According to r²SCAN, C on O's site next to interstitial H in HfO2 in Pca21 (charge +1, at a 3-fold site of O, C1 symmetry, atom: the defect's H, with 1 C and 1 Hf as neighbours) has a C–H–Hf bond angle of 142 degrees.